Simulation summary

formula	method	remark	activation energy difference relative to bulk diffusion, along the easiest direction [eV]	Q_gb − Q_v + E_seg (minimum over directions, E_seg < 0 for segregation) [eV]
GB diffusion of Ru in the Σ5 (210)[001] symmetric tilt GB of fcc Ir	DFT (PBEsol)	the same calculation in r2SCAN missed its lab check; not relaxed in its magnetic state	-1.87	-1.89
Cl diffusion along the Σ5 (001) twist grain boundary in fcc Rh	DFT (r2SCAN)	this method missed its lab check; may depend on the cell's width	-0.92	-2.44
Cl transport along the Σ7 symmetric tilt grain boundary of fcc Cu (boundary plane (321), tilt axis [-111])	DFT (r2SCAN)	this method missed its lab check; may depend on the cell's width	-0.46	-1.52